Simulation summary

At the PBE level, NdRuO3 (Pm-3m) shows a magnetic moment per atom of 0.42 μB per atom. Experimentally, Pd (Fm-3m) has a bulk modulus of 195 GPa. At the r2SCAN level, Pd (Fm-3m) shows an incompressibility of 186 GPa. According to PBEsol, Ga2NAs (P3m1) has a volume per atom of 16.6 Å³/atom. According to LDA, Pt2Si (P63/mmc) (at 6 GPa) has a density of electronic states g(E) within roughly 0.2 eV on either side of the Fermi level of 0.389 states/eV per atom. At the PET-OMat-S (machine-learned potential) level, CuAsS2 (P-4m2) shows a lowest optical-branch frequency at the BZ center (negative for an imaginary mode) of 69.36 cm^-1. According to PBEsol, PbS2O5 (P2_1/c) (+2% equibiaxial strain in (001)) has a volume per atom of 15.3 Å³/atom. At the LDA level, zinc blende SnGe (remark: doubtful) shows a density of electronic states g(E) within roughly 0.2 eV on either side of the Fermi level of 0.056 states/eV per atom. According to PET-OMat-S (machine-learned potential), TiMo2N3 (P-6m2) has an incompressibility of 310 GPa. At the PW91 level, Cu2PtNi (P3m1) shows a magnetic moment per atom of 0.13 μB per atom. According to PBE, GeSc2Se2Te2 (Imm2) (uniaxial strain ∥ [001]: -2.4%) has an electron effective mass m* of 0.45 m0. At the PBEsol level, AuAlHf2O6 (Pmm2) (under an applied pressure of 5 GPa) shows a length of lattice vector a of 3.514 Å, a b lattice parameter of 8.893 Å, a cell length c of 4.009 Å, a density ρ of 8.972 g/cm³, an average nearest-neighbor distance of 1.962 Å and a ⟨d_NN⟩ (Hf site, 5-fold coordination) of 2.009 Å. At the PBEsol level, MgZn3S4 (Pm) (Pm-ordered, unlike-pair fraction 33%) shows an enthalpy of formation of -0.95 eV per atom. At the rev-vdW-DF2 level, HfZrS4 (I-4m2) shows a computed lowest direct bandgap of 0.636 eV. According to PBE, Hf2Ti2C3N (R-3m) (uniaxial strain ∥ [0001]: +3%) has a volume per atom of 11.4 Å³/atom. According to PBEsol, GaAl2AsSb2 (Imm2) has an orientationally averaged effective hole mass (harmonic average) of 0.119 m0. According to LDA, CaZn2P2 (P-3m1) (biaxially strained by +2% in the (0001) plane, cell otherwise fixed) has an electron effective mass m* of 0.31 m0.